{"formula": "a-InGaZnO4 (cooling rate 3 K/ps)", "case": "O atom (bonded to 2 In and 1 Zn; 3.81 Å from the defect) at interstitial H (charge +1; as a hydroxyl; nearest metals Zn at 2.6 Å, Ga at 2.6 Å, Zn at 2.7 Å, In at 2.8 Å and In at 3.2 Å)", "xc": "r2SCAN", "remark": "such values missed their lab check; a learned potential made the glass; includes a lasting rearrangement of the glass", "¹⁷O quadrupolar coupling constant C_Q [MHz]": 5.33, "electric-field-gradient (EFG) asymmetry η": 0.38}
{"formula": "an isolated pair of neutral Co and Cd atoms", "case": "lowest electronic state found, relative to the separate atoms", "xc": "scalar-relativistic Hartree-Fock", "remark": "not checked against measurements", "two-body interaction energy at 1.3 Å separation [eV]": 45.55, "two-body interaction energy at 1.4 Å separation [eV]": 31.10, "two-body interaction energy at 1.5 Å separation [eV]": 21.30, "two-body interaction energy at 1.6 Å separation [eV]": 14.80, "two-body interaction energy at 1.8 Å separation [eV]": 7.628, "two-body interaction energy at 2 Å separation [eV]": 4.197}
{"formula": "pristine (110) facet of Mo", "case": "ordered monolayer of the thiol C12H23F3S (R-SH → RS* + ½ H2, R = 12,12,12-trifluorododecyl), 4.09 × 10¹⁴ molecules/cm², 2 per cell", "xc": "rev-vdW-DF2", "remark": "not checked against measurements", "ΔE_rxn per molecule (vs uncoated surface + gas, negative if favourable) [eV]": -3.47, "areal reaction energy ΔE/A (uncoated surface and gas as reference, ΔE < 0 favorable) [eV/nm²]": -14.2, "bare-surface work function Φ0 [eV]": 4.84}
{"formula": "hydroxylated α-cristobalite SiO2(101) (single silanols, 4.9 OH/nm²)", "case": "reaction O-H* + SiH3(NMe2) → O-SiH3* + HNMe2 (first ligand exchange), periodic cell with a 1.63 nm² cross section", "xc": "transition-state theory on RPBE//r2SCAN+rVV10", "remark": "r2SCAN+rVV10 missed its lab check on barriers", "log10 reaction rate (s⁻¹ per free site, from the gas, 1 Torr, 100 °C)": -7.1, "log10 reaction rate (s⁻¹ per free site, from the gas, 1 Torr, 200 °C)": -5.7, "log10 reaction rate (s⁻¹ per free site, from the gas, 1 Torr, 300 °C)": -4.7, "log10 reaction rate (s⁻¹ per free site, from the gas, 1 Torr, 400 °C)": -4.0, "log10(k/s⁻¹) from the adsorbed state at 100 °C": 3.0, "log10(k/s⁻¹) from the adsorbed state at 200 °C": 4.8}
{"formula": "H2PO4⁻-mediated Si–O bond scission in the SiO2 model cluster Si(OH)2F-OSiH3 in water", "case": "extra explicit waters: 3, etchant: 1 M, mechanism: associative", "xc": "LC-ωPBE-D3(BJ)/SMD//B3LYP-D4", "remark": "this method missed its lab check", "ΔG‡ at 25 °C (maximum rise in G from the reactants or any prior minimum) [kJ/mol]": 46.3, "lg(k/s⁻¹) per bond from Eyring theory at 25 °C and c(etchant) = 1 mol/L": 4.7}
{"formula": "Ir(111) surface with a 1/4 ML (2×2) oxygen overlayer in fcc hollow sites", "case": "surface Ir atom (bonded to 9 Ir, and to P of the adsorbate; 1.2 Å below the adsorbate-free surface's top heavy atom) beside reacted PH3 (split into HP (on Ir and O), OH (with O from the slab, with no bond to the surface) and H (on Ir)), areal coverage of 0.98 per square nanometer", "xc": "r2SCAN on r2SCAN+rVV10 geometries", "remark": "other products may be lower", "ground-state partial charge on Ir from Bader analysis [e]": -0.15, "Bader charge of Ir with the core hole (hole charge included) [e]": -0.30}
{"formula": "OH-terminated monoclinic HfO2(001) (7.6 bridging OH nm⁻²)", "case": "band of the O-H stretch of hydrogen-bonded OH bonded to two Hf (the higher in wavenumber of 2 such; one mode per cell) at the reacting site after the step O-H* + SiMe3(NMe2) → O-SiMe3* + HNMe2, lateral cell size 1.1 nm²", "xc": "PBEsol", "remark": "such values missed their lab check in r2SCAN+rVV10; the product may have lower forms", "band position (harmonic approximation) [1/cm]": 3060}
{"formula": "H-passivated Si(100)-2×1 with each dimer atom bonded to one H", "case": "reaction Si-H* + GeCl4 → Si-Cl* + GeHCl3, lateral cell area: 1.18 nm²", "xc": "r2SCAN+rVV10", "Si–Cl separation at the saddle point for the bond that forms [Å]": 2.73, "Ge–H separation at the saddle point for the bond that forms [Å]": 1.67, "dTS(Si–H) of the bond cleaved in the reaction [Å]": 1.68, "dTS(Ge–Cl) of the bond cleaved in the reaction [Å]": 2.45, "TS imaginary frequency (lower bound) [1/cm]": 144, "zero-point energy correction to the transition-state energy relative to the separated reactants [eV]": -0.02}
{"formula": "pristine ruthenium (0001) substrate", "case": "C atom (in C12H13Ru; bonded to 2 H and 2 C; one of 2 alike) of reacted (benzene)(1,3-cyclohexadiene)ruthenium (split into C12H13Ru (on Ru) and H (on Ru)), areal coverage of 0.99 per square nanometer", "xc": "r2SCAN on r2SCAN+rVV10 geometries", "remark": "other products may be lower", "ground-state partial charge on C from Bader analysis [e]": 0.03, "max–min spread in initial-state C 1s chemical shifts among like atoms [eV]": 0.20}
{"formula": "NH2/NH-terminated β-Si3N4(0001) (6.0 NH2/nm², 6.0 NH/nm²)", "case": "etch step (*N)2(*NH)SiF + H2O(g) → (*N)2SiF(OH)···*NH2 (H2O adding across the Si-N back bond (to *NH); biaxially strained by +4%), periodic slab with a lateral area of 1.62 nm²", "xc": "HSE06-D3(BJ)//r2SCAN+rVV10", "remark": "r2SCAN+rVV10 missed its lab check on barriers", "forward barrier from the adsorbed state [eV]": 1.56, "ΔE‡ measured from the separated reactants [eV]": 1.15, "reverse barrier [eV]": 0.61}
{"formula": "F segregated at the Σ3 (112)[1-10] symmetric tilt grain boundary in fcc Rh", "case": "area per solute atom of 0.71 nm²", "xc": "r2SCAN", "remark": "not checked against measurements", "solute energy at the fracture surface, left in place after cleavage, relative to substitutional solution in bulk Rh (negative = segregates) [eV]": -2.69}
{"formula": "InGaZnO4 (R3m) with F on 2.78% of the O sites (1.4×10²¹ cm⁻³)", "case": "crystal with Ga and Zn in separate layers, periodic array of neutral dopants, site beside 1 Ga and 3 Zn, at the undoped r2SCAN lattice, site symmetry m, no spin-orbit coupling", "xc": "r2SCAN", "remark": "not checked against measurements; another form is close in energy, and other methods may prefer it", "εF − εc for rigid undoped-host bands at matched electron concentration [eV]": 1.338, "N(EF) of the undoped host with rigid bands filled to the same electron concentration [per eV per cm³]": 2.1e+21}
{"formula": "amorphous silicon oxycarbide with 9% C and no H (modelled as Si42C10O64)", "case": "reaction Si-O + H2 → Si-H + H-O of one molecule with one Si-O bond, at one 1.63 Å bond picked as typical, with the attacked Si bonded to 4 O, and the leaving O to 2 Si at an angle of 134° to the bond", "xc": "r2SCAN+rVV10", "remark": "not checked against measurements; the glass is a bond-switching model", "pre-reactive complex energy relative to the separated reactants (free molecule and empty glass) [eV]": 0.06}
{"formula": "baddeleyite (ZrO2)", "case": "Fe_Zr, charge 0, spin 2, about C1 symmetry, nucleus: O with 1 Fe at 2.02 Å and 3 Zr at 2.19 to 2.54 Å, 2.02 Å from the atom with the most spin", "xc": "HSE06", "remark": "the ground state is unsure", "smallest-magnitude principal value of the ¹⁷O hyperfine tensor [MHz]": -1.30, "intermediate-magnitude principal value of the ¹⁷O hyperfine tensor [MHz]": -6.00, "¹⁷O A-tensor eigenvalue of largest magnitude [MHz]": -7.31, "core contribution to the ¹⁷O Fermi contact term [MHz]": 0.08}
{"formula": "zinc-blende SiC", "case": "V_Si-H_i complex, 3C polytype, charge -1, spin 1, about C3v symmetry, nucleus: H with 1 C at 1.10 Å, part of the defect, 2.5 Å from the atom with the most spin", "xc": "HSE06", "weakest principal component of the ¹H hyperfine interaction [MHz]": -0.13, "¹H hyperfine parameter A2 (principal values ordered by magnitude) [MHz]": -0.13, "¹H HFC Azz (principal value of largest magnitude) [MHz]": 1.26}
{"formula": "CCC on Si-terminated CoSi2(111)", "xc": "rev-vdW-DF2", "remark": "the surface itself rearranges", "net Bader charge of the adsorbate [e]": -3.16, "adsorption-induced work function change at a coverage of one adsorbate per 1.12 nm² [eV]": -0.12, "highest harmonic wavenumber of the adsorbate [1/cm]": 1032}